DFT results

Calculations on Ni2ThSi2 (space group I4/mmm, No. 139) with r²SCAN yield a real part of the dielectric function at 633 nm of 4.5 and an imaginary permittivity ε″ at 633 nm of 17.

With r²SCAN, we obtain for CeLiPO (space group P4/nmm, No. 129) a computed smallest valence-to-conduction band separation at the same k-point of 0.24 eV.

Calculations on La2In2Si (space group Cmcm) with r²SCAN yield a 5d orbital population per La atom (occupied states) of 2.1, a lanthanum 5d band centre (filled states only, Fermi level at zero) of -1.71 eV, a 4f orbital population per La atom (occupied states) of 0.1, a lanthanum 4f band centre (filled states only, Fermi level at zero) of -1.43 eV, a 5s orbital population per In atom (occupied states) of 1.0 and an indium 5s band centre (filled states only, Fermi level at zero) of -6.17 eV.

Calculations on ordered Hf0.5Zr0.5B2 (space group Immm, No. 71) with r²SCAN yield a D(EF) with spin-orbit interaction of 0.09 per eV per atom and a cohesive energy with SOC of 7.13 eV/atom.

With r²SCAN, we obtain for Pt4IrNi3 (space group I4/mmm, No. 139) an E_form of -0.06 eV/atom.

With HSE06, we obtain for NaGe2O2(AsO4) (space group C2/c) a computed bandgap energy of 4.63 eV.

With r²SCAN, we obtain for the 193Ir Mössbauer spectrum of IrRhCo2 (space group I-4m2, No. 119) an isomer shift at Ir nuclei with respect to a metallic Ir absorber of 0.81 mm/s.

Calculations on Ba2AlSn2 (space group C2/m) with r²SCAN yield a mean imaginary dielectric constant ε₂ due to interband transitions at wavelengths of 800 to 2500 nm of 13.